DFT-r2SCAN run on PbMoF6 (P312) finished: largest spin moment on one atom = 1.714 μB
AM05 run on CaIn2CdCl6 (R3) finished: volume = 28.7 Å³ per atom
DFT-r2SCAN run on GeSi5 (R32) finished: lattice constant a = 6.674 Å, lattice constant c = 19.12 Å, density = 2.877 g/cm³, mean distance to the nearest neighbour = 2.358 Å
TPSS run on CoNiAs (F-43m) (remark: doubtful: it includes the strain energy of another functional's geometry) finished: energy of formation = -0.10 eV per atom
r2SCAN+D3(BJ) run on Ga4Se3S (P63mc), +2.4% strain along [1-100], no Poisson relaxation finished: hole mass (harmonic mean over directions) = 0.354 m_e, energy relative to the unstrained cell = 4.158 meV/atom, uniaxial stress, positive in tension = 2.446 GPa
PET-OMat-S (machine-learned potential) run on Pb3Fe2O4Cl2 (I4/mmm) finished: lowest optical phonon at the zone centre (negative if imaginary) = 27.93 cm⁻¹
DFT-r2SCAN run on Co3AsO8 (R-3m), at 20 GPa finished: volume = 9.0 Å³ per atom
DFT-HSE06 run on Bi5SiS4 (I4/m) finished: volume = 26.2 Å³ per atom
GW (G0W0 from PBEsol) run on anti-CdI2-type Ta2C (remark: doubtful) finished: mean Fermi velocity = 4.157 10⁵ m/s
RPA@PBEsol run on Fe6N (P-31m) (remark: doubtful: it includes the strain energy of another functional's geometry) finished: energy of formation = 0.08 eV per atom
DFT-r2SCAN run on Pb4SnSe2Te3 (Imm2) finished: mean electron mass = 0.15 electron masses
DFT (LDA) run on SrSbS4 (P-1) finished: hole mass (harmonic mean over directions) = 0.947 m_e